DFT results

Ga_Sn paired with an adjacent V_S in unsupported monolayer 1T-SnS$_{2}$ / r²SCAN+rVV10 (remark: a lower bound, as the guest's own compounds aren't counted; not checked against measurements) / zero-charge defect formation energy, tin-rich growth conditions, solid Ga as reference phase: 0.81 eV / zero-charge defect formation energy, sulfur-rich growth conditions, solid Ga as reference phase: 0.12 eV